Calculated properties

Nb16CuPt (Cmmm), +0.8% biaxial strain in the (010) plane by r²SCAN => atomic volume 17.6 Å³/atom